| Compound | Symmetry | System | Functional | Average nearest-neighbor distance ⟨d_NN⟩ [Å] | Film thickness measured between the outermost atomic centers [Å] | Minimum distance between any two atoms [Å] |
|---|---|---|---|---|---|---|
| V4Pd(100) surface | Fmmm | slab thickness = 7.7 Å | DFT (PBEsol) | 2.428 | 6.582 | 2.339 |
| Mg3La3Ir2Au(10-10) surface | P-62m | slab thickness = 6.5 Å | DFT (r2SCAN) | 2.790 | 5.541 | 2.719 |
| ZrCo4Ge6(001) surface | I-42m | slab thickness = 4.3 Å | DFT (r2SCAN) | 2.393 | 3.663 | 2.324 |
| Fe2Co3Ga(10-10) surface | P-3m1 | slab thickness = 10.3 Å | DFT (r2SCAN) | 2.407 | 9.241 | 2.332 |